ordered InSe₀.₅S₀.₅ in No. 160 was studied in rev-vdW-DF2, where its bulk modulus equals 27 GPa.
Co3CuAl2 in P4mm was studied in MACE-MPA-0 (machine-learned potential), where its bulk modulus equals 155 GPa.
CuAgHgI₄ in No. 82 was studied in SevenNet-l3i5 (machine-learned potential), where its bulk modulus equals 9 GPa.
Nb₄CN in No. 164 was studied in SevenNet-l3i5 (machine-learned potential), where its bulk modulus equals 220 GPa.
Within PET-OMAD-S (machine-learned potential), ScTiN in No. 156 is found to have a bulk modulus of 128 GPa.
Within PET-OMAD-S (machine-learned potential), TaTi₂N₃ in No. 38 is found to have a bulk modulus of 265 GPa.
Within DFT (PBEsol), Pd₅Cd in No. 65 is found to have a bulk modulus of 180 GPa.
ZrCu₂Ga₂ in No. 139 was studied in hybrid DFT (HSE06), where its bulk modulus equals 123 GPa.
Y₂SH₄ in No. 166 was studied in DFT (PBEsol), where its bulk modulus equals 94 GPa.
Fe₆Co₃Ni in No. 38 was studied in DFT (PBEsol), where its bulk modulus equals 211 GPa.
CaZrTiPt₂ in No. 119 was studied in DFT (PBEsol), where its bulk modulus equals 119 GPa.
CdHg3Se3Te in Cm was studied in DFT (PBEsol), where its bulk modulus equals 47 GPa.
Within HSE12, Ru₂CoAl₃ in No. 123 is found to have a bulk modulus of 214 GPa.
Ag2CuSiS4 in I-4 was studied in SevenNet-l3i5 (machine-learned potential), where its bulk modulus equals 67 GPa.
TiAgAu in I4mm was studied in MACE-MPA-0 (machine-learned potential), where its bulk modulus equals 140 GPa.
InHgF3 in Pm-3m was studied in DFT (PBEsol), where its bulk modulus equals 63 GPa.